LAK on r2SCAN geometries predicts that Ta-doped β-Ga$_2$O$_3$ (C2/m, 1.67% of Ga sites substituted, 6.3×10²⁰ cm⁻³) (periodically repeated neutral dopants, site with 6 O neighbors, r2SCAN lattice constants of the pristine host, no SOC) (remark: the same calculation in HSE06 missed its lab check) has a rigid-band optical effective mass of the undoped host along the a axis at the same electron density of 0.400 m0, a m*$_{opt}$ along b (rigid-band model of the undoped host at the same electron density) of 0.393 m0 and a rigid-band optical effective mass of the undoped host along c* at the same electron density of 0.386 m0.
TASK on r2SCAN geometries gives Ge-doped β-Ga$_2$O$_3$ (C2/m, 2.5% of Ga sites substituted, 9.5×10²⁰ cm⁻³) (periodically repeated neutral dopants, site with 4 O neighbors and point symmetry m, r2SCAN lattice constants of the pristine host, no SOC) (remark: the same calculation in HSE06 missed its lab check; another form is close in energy, and other methods may prefer it) a rigid-band optical effective mass of the undoped host along the a axis at the same electron density of 0.456 m0, a m*$_{opt}$ along b (rigid-band model of the undoped host at the same electron density) of 0.433 m0 and a rigid-band optical effective mass of the undoped host along c* at the same electron density of 0.427 m0.
TASK on r2SCAN geometries gives β-Ga2O3 (C2/m) with Zr on 1.67% of the Ga sites (6.3×10²⁰ cm⁻³) (periodic array of neutral dopants, site beside 6 O, at the undoped r2SCAN lattice, no spin-orbit coupling) (remark: the same calculation in HSE06 missed its lab check) a rigid-band optical effective mass of the undoped host along the a axis at the same electron density of 0.421 m0, a m*$_{opt}$ along b (rigid-band model of the undoped host at the same electron density) of 0.403 m0 and a rigid-band optical effective mass of the undoped host along c* at the same electron density of 0.396 m0.
r²SCAN gives Si-substituted β-Ga$_2$O$_3$ (C2/m, Si on Ga sites, Si/(Si+Ga) = 4.17 at.%, 1.6×10²¹ cm⁻³) (periodically repeated neutral dopants, site with 4 O neighbors and point symmetry m, r2SCAN lattice constants of the pristine host, no SOC) (remark: the same calculation in HSE06 missed its lab check) a rigid-band optical effective mass of the undoped host along the a axis at the same electron density of 0.501 m0, a m*$_{opt}$ along b (rigid-band model of the undoped host at the same electron density) of 0.479 m0 and a rigid-band optical effective mass of the undoped host along c* at the same electron density of 0.475 m0.